{"formula": "rhombohedral Ti3Mo2C2N3", "sg": "R3m, #160", "xc": "PET-OMat-S (machine-learned potential)", "stiffness matrix element C44 [GPa]": 153.9, "Poisson's ratio (Hill)": 0.287, "longitudinal wave velocity of the polycrystalline aggregate [km/s]": 8.196, "polycrystalline shear wave velocity [km/s]": 4.477, "θ_D from the mean sound velocity [K]": 689.8}